First-principles data

DFT (PBE) gives Na3WO4Cl in P4/nmm a formation energy of -2.1 eV/atom.

r2SCAN+U predicts that Li2Ni2TiO5 in C2/c has a density of 4.91 g/cm³ and an energy above competing phases of 43 meV/atom.